Computed values

When Sr4Sn4O11 in P1 is calculated with r2SCAN meta-GGA, the optical dielectric constant is 5.06, the ε_ion is 18.2, the index of refraction is 2.25, the optical birefringence is 0.179, the sub-bandgap reflectance is 0.148 and the electronic part of the polarisability (αel) is 36.9 Å³ per formula unit.
When MgIn2Se2S2 in R-3m, no. 166 is calculated with r2SCAN with spin–orbit coupling, the thermopower S (undoped, a direction, 900 K) is -724 μV/K and the undoped c-axis Seebeck coefficient at 900 K is -881 μV/K.